zinc-blende AsGa, complex of O incorporated on the As sublattice and S incorporated on the As sublattice, charge +1, spin 1/2, about Cs symmetry, nucleus: As with 4 Ga at 2.44 to 2.48 Å, 2.48 Å from the atom with the most spin, mean of 2 alike | PBEsol on HSE06 geometries (remark: this charge is never the stable one; the isotropic part lacks core polarization; in a test radical the isotropic part was over 25% off the all-electron value) | ⁷⁵As isotropic hfcc 95.5 MHz | axial component T of the As-75 hyperfine tensor (A∥ = a_iso + 2T) 25.4 MHz